[LDA] silicon(IV) sulfide, two-dimensional structure, bilayer, one layer rotated by 180°, S directly above S: electron affinity = 5.33 eV
[LDA] Te2As2S, two-dimensional structure, bilayer, 0° twist, Te atop As: electron affinity = 4.34 eV